With r2SCAN+rVV10, we obtain for (cyclopentadienyl)indium adsorbed on a full inhibitor layer of (dimethylamino)trimethylsilane (bound by SiMe3(NMe2) + H* → SiC3H9* + C2H7N; 2.7 per nm²), less one molecule per cell, on amorphous Al2O3 surface with an OH density of 7.2 nm⁻² (1.11 nm² cell) (remark: one patch of a glass that a learned potential made; the slab has a lower form) a shortest distance from the molecule's In to the surface's O of 3.12 Å, a height of the precursor's In above the undisturbed layer's top heavy atom of -2.4 Å and a net Bader charge of the adsorbed molecule of 0.09 e.

Calculations on the reaction O-H* + HfCp2Cl2 → O-Hf(C5H5)2Cl* + HCl (HfCp2Cl2 = dichlorobis(cyclopentadienyl)hafnium) on model ruthenium native oxide, disordered RuO2 on Ru(0001), OH density 3.8 per nm² (1.57 nm² cell, gas at 10 Pa) with transition-state theory on rev-vdW-DF2//r2SCAN+rVV10 (remark: this method missed its lab check on sticking probabilities; a lower path may exist; includes a rearrangement of the surface; its electronic state is in doubt; one patch of a glass that a learned potential made) yield a Arrhenius activation energy of the reaction from the adsorbed state (250 °C) of 0.57 eV and a log10 of the rate constant of the reaction from the adsorbed state in s⁻¹ (250 °C) of 7.6.